DFT results

With ωB97M-V/SMD//B3LYP-D4, we obtain for Si nitride Si-N bond cleavage by HF + H3O⁺ (Si(NH2)3-NHSiH3 cluster, water as solvent) (3 additional explicit water molecules, 1 M preassociated etchant, associative pathway) (remark: this method missed its lab check) an electronic energy of the reactant complex relative to the separated reactants of -106.8 kJ/mol, an electronic energy of the first transition state relative to the separated reactants (Si-F forms) of -108.3 kJ/mol, an electronic energy of the first intermediate relative to the separated reactants (adduct) of -200.2 kJ/mol, an electronic energy of the second transition state relative to the separated reactants (Si-O forms) of -165.1 kJ/mol, an electronic energy of the second intermediate relative to the separated reactants (adduct) of -179.2 kJ/mol and an electronic energy of the third transition state relative to the separated reactants (2 H transfers) of -157.6 kJ/mol.
Calculations on an isolated neutral Nb–Ir atom pair (lowest electronic state identified) with scalar-relativistic r2SCAN yield an energy of the next electron configuration found above the lowest (0.8 Å apart) of 0.55 eV, an energy of the next electron configuration found above the lowest (0.9 Å apart) of 0.78 eV, an energy of the next electron configuration found above the lowest (1 Å apart) of 0.61 eV, an energy of the next electron configuration found above the lowest (1.1 Å apart) of 0.35 eV, an energy of the next electron configuration found above the lowest (1.2 Å apart) of 0.01 eV and an energy of the next electron configuration found above the lowest (1.3 Å apart) of 0.17 eV.
Calculations on diffusion of the S_N-V_N complex in beta-trisilicon tetranitride (path: the lowest for long-range travel, charge +2) with r2SCAN (remark: a rival form or path lies close; not checked against measurements) yield a lowest principal value of the saddle's elastic dipole less the ground state's orientation average (positive if it expands the crystal) of -12.9 eV, a middle principal value of the saddle's elastic dipole less the ground state's orientation average (positive if it expands the crystal) of -6.8 eV and a highest principal value of the saddle's elastic dipole less the ground state's orientation average (positive if it expands the crystal) of 30.3 eV.
With r2SCAN+rVV10, we obtain for Mo 3-atom cluster on dimerized Si(100)-(2×1) carrying a single H on every dimer atom (most stable isomer identified, with any surface reaction) (remark: it reacts with the surface, and a lower structure may well be missing) a shortest Mo-Mo distance within the cluster of 2.37 Å, a shortest distance to a surface H atom of 1.72 Å, a net Bader charge on the cluster of 2.02 e, a net Hirshfeld spin moment on the cluster of 0.0 μB and an adhesion energy against the free cluster frozen in this shape (positive if bound) of 7.87 eV.
With transition-state theory on ωB97M-V//r2SCAN+rVV10, we obtain for the reaction Ru(EtCp)* + H2 → RuH* + EtCpH on methylated amorphous SiO2 (a model of SiOCH), with 2.8 Si-CH3 and 1.4 OH per nm², carrying the product of O-H* + Ru(EtCp)(dmpd) → O-Ru(EtCp)* + Hdmpd (1.45 nm² cell, gas at 10 Pa) (remark: not checked against measurements; from a constrained structure, not a true saddle; one patch of a glass that a learned potential made; the precursor's own reaction is doubtful; the slab may have a lower form; with estimated vibrations) a log10 of the rate constant of the reaction from the adsorbed state in s⁻¹ (250 °C) of 4.5.
Calculations on a lone iridium adatom at an A step on Ir(111) whose edge has zinc in every second site with transition-state theory on RPBE with r2SCAN+rVV10's prefactor (remark: the same calculation in r2SCAN+rVV10 missed its lab check on barriers; the adatom is metastable, as it's lower once it enters or rearranges the surface; the added element's arrangement is assumed) yield a rate per path of hopping along the step's foot (25 °C) of 4.9e-10 s⁻¹, a rate per path of hopping along the step's foot (100 °C) of 1.3e-05 s⁻¹, a rate per path of hopping along the step's foot (250 °C) of 1.4 s⁻¹ and a rate per path of hopping along the step's foot (400 °C) of 830 s⁻¹.
Calculations on the gas-phase electron-impact dissociative ionization e + PH2F → PHF⁺ + H + 2e with CCSD(T)//ωB97X-D3(BJ) (remark: not checked against measurements) yield a thermochemical threshold energy at 0 K of 12.64 eV.
Calculations on an O atom (bonded to 2 In and 2 Zn; 2.76 Å from the defect) at an O vacancy holding two H (charge +2; as one H on metal and a hydroxyl; the missing O was bonded to 3 In and 1 Ga; nearest metals In at 2.1 Å, In at 2.2 Å, Ga at 2.3 Å, In at 2.4 Å and Ga at 3.4 Å) in InGaZnO4 (amorphous) with HSE06 on r2SCAN geometries (remark: such values missed their lab check; a learned potential made the glass) yield a quadrupole coupling C_Q of ¹⁷O of 1.98 MHz.
Calculations on the reaction In* + SiF4(g) → [1 Si in In's place, with 1 F adsorbed]* + InF3(g) at a top In atom (originally bonded to 5 O) on bare bixbyite In2O3(111) (1.78 nm² cell) with ωB97M-V//r2SCAN+rVV10 (remark: not checked against measurements) yield a reaction energy of the conversion of 2.60 eV.
Calculations on gaseous ReH3⁺ (quartet, cation of: rhenium trihydride) with ωB97X-D3(BJ) yield a Hirshfeld charge on the Re atom of 0.91 e, a Hirshfeld charge on each H atom of 0.03 e, a Hirshfeld spin population on the Re atom of 2.96 and a Hirshfeld spin population on each H atom of 0.01.
With r2SCAN, we obtain for an In atom (bonded to 5 O and 1 H; to 6 O without the defect; 2.01 Å from the defect) at an O vacancy holding two H (charge 0; as two H on metals; the missing O was bonded to 1 In and 3 Ga; nearest metals Ga at 2.1 Å, Ga at 2.1 Å, In at 2.3 Å, Ga at 2.8 Å and In at 3.5 Å) in amorphous In-Ga oxide (In:Ga = 1:5) (remark: such values missed their lab check, which had only other elements; a learned potential made the glass) a quadrupole coupling C_Q of ¹¹⁵In of -139 MHz and a field-gradient asymmetry η of 0.78.
With RPBE, we obtain for Ca on Si's site paired with one Si vacancy in rhombohedral CaSi2 (calcium disilicide) (space group R-3m) (remark: the same calculation in r2SCAN missed its lab check on diffusion in compounds) an effective formation energy (stoichiometric crystal at 300 °C) of 2.45 eV.
Calculations on the gas-phase dissociative electron attachment e⁻ + PH(NMe2) → P(NMe2)⁻ + H with ωB97M-V//ωB97X-D3(BJ) (remark: not checked against measurements) yield a thermochemical threshold energy at 0 K of 2.53 eV.
Calculations on H at an interstitial site in GaP (gallium monophosphide) (minimum-energy configuration at every charge state) with DD-r2SCAN (remark: not checked against measurements) yield a relaxation volume (charge -1, Fermi level at the valence band top) of 2.5 Å³, a relaxation volume (charge -1, Fermi level at the conduction band bottom) of 5.3 Å³, a slope of the formation energy with tensile biaxial strain in the (001) plane (charge -1, Fermi level at the valence band top) of -16 meV/%, a slope of the formation energy with tensile strain under uniaxial stress along [110] (charge -1, Fermi level at the valence band top, minimum over orientations) of -15 meV/% and a slope of the formation energy with tensile strain under uniaxial stress along [110] (charge -1, Fermi level at the valence band top, maximum over orientations) of 0 meV/%.
With HSE06, we obtain for ZrPtAl (space group P-62m) (r2SCAN structure) a product ρλ of resistivity and mean free path (constant mean free path, along a) of 33.2 ×10⁻¹⁶ Ω m², a product ρλ of resistivity and mean free path (constant mean free path, along c) of 8.95 ×10⁻¹⁶ Ω m² and a product ρλ of resistivity and mean free path (constant mean free path, from the conductivity's mean over directions) of 17.5 ×10⁻¹⁶ Ω m².
With PBEsol on rescaled r2SCAN geometries, we obtain for a free-standing 1.78 nm thick (110) film of cubic Mo (molybdenum) (space group Im-3m) (8 layers of atoms, upper face decorated with ordered nitrogen adatoms (7.1 nm⁻²), J ∥ [001], T = 300 K) (remark: not checked against measurements) a ballistic conductance per width of 21.3 G₀/nm, a ballistic conductance per cross-sectional area of 0.933 ×10¹⁵ S/m², a ratio to the bulk's ballistic conductance per area of 0.711, a ratio to the bulk's conductivity (at the same constant relaxation time) of 0.546 and a ratio to the clean film's ballistic conductance (along the same crystal direction) of 0.662.
With rev-vdW-DF2//r2SCAN+rVV10, we obtain for TiCl4 adsorbed on a full inhibitor layer of bis(dimethylamino)dimethylsilane (bound by SiMe2(NMe2)2 + H* → SiC4H12N* + C2H7N; 2.0 per nm²), less one molecule per cell, on amorphous TiO2 with 4.1 OH per 100 Å² of surface (slab cell with a surface area of 1.46 nm²) (remark: not checked against measurements; one patch of a glass that a learned potential made) a molecular adsorption energy (negative if bound) of -0.84 eV.
With harmonic free energies on RPBE//rev-vdW-DF2, we obtain for an overlayer of NH3 species on the NiSi(010) slab terminated by both Ni and Si atoms (bulk axes b < a < c) (lateral cell area: 1.16 nm²) (remark: not checked against measurements; rough, and ignores reactions) an equilibrium coverage (200 °C, under 10 Pa of NH3) of 0.0 per nm², an equilibrium coverage (300 °C, under 10 Pa of NH3) of 0.0 per nm² and an equilibrium coverage (400 °C, under 10 Pa of NH3) of 0.0 per nm².
With r2SCAN with semicore states, we obtain for an O atom (bonded to 2 In and 2 Zn at 1.91 to 2.32 Å) in amorphous In-Ga-Zn oxide (In:Ga:Zn = 5:1:6) (defect-free, quenched sample 4) (remark: such values missed their lab check; a learned potential made the glass; the sign means little, as η is near 1) a quadrupole coupling C_Q of ¹⁷O of 2.43 MHz.
Calculations on gaseous HfF2Cl (name: chlorodifluorohafnium) with ωB97M-V//ωB97X-D3(BJ) (remark: not checked against measurements) yield a vertical ionization energy of 8.23 eV, an adiabatic ionization energy of 7.93 eV, a vertical electron affinity of 1.26 eV, an adiabatic electron affinity of 1.29 eV and an anion vertical detachment energy of 1.39 eV.
With transition-state theory on ωB97M-V//PBE0-D3(BJ), we obtain for the gas-phase reaction WO2Cl2 + H2O → WO2Cl(OH) + HCl (remark: not checked against measurements; the barrier from the reactants' complex may be much higher) a log10 of the rate per molecule in s⁻¹ under 100 Pa of the co-reactant (200 °C) of -1.9, a log10 of the rate per molecule in s⁻¹ under 100 Pa of the co-reactant (300 °C) of -1.1 and a log10 of the rate per molecule in s⁻¹ under 100 Pa of the co-reactant (400 °C) of -0.5.
Calculations on the reaction H* + H* → H2(g) (recombinative desorption) at the two atoms of one dimer (Si-H and Si-H) on otherwise clean Si(001)-(2×1) with one subsurface Sn atom directly below the reaction site (lateral cell area of 2.36 nm²) with transition-state theory on HSE06-D3(BJ)//r2SCAN+rVV10 (remark: r2SCAN+rVV10 missed its lab check on barriers) yield a log10 of the rate constant of crossing the barrier in s⁻¹ (400 °C) of -4.3, a log10 of the rate constant of crossing the barrier in s⁻¹ (600 °C) of -0.2, a log10 of the rate constant of crossing the barrier in s⁻¹ (800 °C) of 2.4 and a log10 of the rate constant of crossing the barrier in s⁻¹ (1000 °C) of 4.1.
With ωB97X-D3(BJ), we obtain for gaseous Ir(CO)2(NO) (name: dicarbonyl(nitrosyl)iridium) a zero-point energy of 0.651 eV, a lowest harmonic wavenumber of 33 cm-1 and a highest harmonic wavenumber of 2189 cm-1.
Calculations on gaseous BCl2(O2CH) (name: dichloro(formato)borane) with ωB97M-V//ωB97X-D3(BJ) yield a C 2p share of the extra electron's orbital in the relaxed anion of 52 %, a O 2p share of the extra electron's orbital in the relaxed anion of 30 %, a C 2s share of the extra electron's orbital in the relaxed anion of 6 %, a Cl 3p share of the extra electron's orbital in the relaxed anion of 4 % and a root-mean-square radius of the extra electron's orbital in the relaxed anion of 1.6 Å.